Compound; Symmetry; Theory; ⟨d⟩ from the Ir site to its 2 NNs [Å]
PdIrZr4P2; Pm, #6; r²SCAN; 2.525